We ran DFT-PBEsol on monoclinic BiSc₂SbSe₂Te₄ (Pm) (remark: doubtful: it includes the strain energy of another functional's geometry) and found that its BiSb₃Se₂Te₄–BiSc₃Se₂Te₄ mixing energy (P1 endmembers as reference) is 19.06 meV/atom.